Computed values

## cobalt dioxide, sheet, +0.8% in-plane uniaxial strain perpendicular to the shortest lattice vector
WC results
electron work function: 7.75 eV